Task: estimate the r2SCAN meta-GGA result for LaPtSbO6 (space group P312).
Answer: highest polar longitudinal frequency 685 cm-1

Task: estimate the r2SCAN+rVV10 result for AlBa2SbSe5 (space group Cmc2_1, orthorhombic).
Answer: spontaneous polarisation 23.3 μC/cm², switching barrier upper bound 165 meV/atom, polar well depth upper bound 138 meV/atom, ideal switching field upper bound 102 MV/cm and non-polar reference's energy above the crystal 138 meV/atom

Task: estimate the r2SCAN+rVV10 result for RhGeTe3 (space group R-3) (at 600 K).
Answer: median speed (heat carriers along the worst direction) 1.1 km/s and median lifetime (heat carriers along the worst direction) 61 ps

Q: What does r2SCAN meta-GGA give for Al3As2CuSe2 (space group P-4m2, tetragonal)?
A: The rms displacement at 298 K (Cu, c) is 0.134 Å, the rms displacement at 298 K (Cu, perpendicular to c) is 0.129 Å, the rms displacement at 298 K (Al, c) is 0.096 Å, the rms displacement at 298 K (Al, perpendicular to c) is 0.093 Å, the rms displacement at 298 K (As, c) is 0.090 Å and the rms displacement at 298 K (As, perpendicular to c) is 0.086 Å.